Computed values

F (C2/m), at 4.5 GPa / r2SCAN+D3(BJ) (remark: doubtful) / unit cell dimension a: 4.802 Å / cell length b: 2.805 Å / lattice parameter c: 3.613 Å / density: 2.850 g/cm^3 / average nearest-neighbour interatomic distance: 1.397 Å / d_min(F–first shell): 1.397 Å [measured: F2 (solid) at ambient pressure: density = 1.9 g/cm³]
triclinic CsSSe2V (P-1) / r²SCAN / atomic volume: 30.0 A^3/atom